r2SCAN+rVV10 predicts that Pnma LaAsTe(001) on P-3m1 Ag2BaS2(0001) has an ideal work of separation (W_sep) of 1.17 J/m², a shortest nearest-neighbour distance across the interface of 2.50 angstrom and an interfacial dipole of -0.292 eV.
r2SCAN+rVV10 gives BN (0001) [P6_3/mmc] with an YF3 (010) [Pnma] overlayer an ideal work of separation (W_sep) of 0.268 J/m², a shortest nearest-neighbour distance across the interface of 2.82 angstrom and an interfacial dipole of 0.148 eV.
r2SCAN+rVV10 gives InAs (110) [F-43m] with a GaN (110) [F-43m] overlayer, fit 3 an ideal work of separation (W_sep) of 1.03 J/m², a shortest nearest-neighbour distance across the interface of 1.93 angstrom and an interfacial dipole of 0.331 eV.
r2SCAN+rVV10 predicts that Ru2Si (100) [Pnma] with a LaRh2 (100) [Fd-3m] overlayer, fit 3 has an ideal work of separation (W_sep) of 3.91 J/m², a shortest nearest-neighbour distance across the interface of 2.34 angstrom and a ΔΦ (LaRh2 relative to Ru2Si) of -0.521 eV.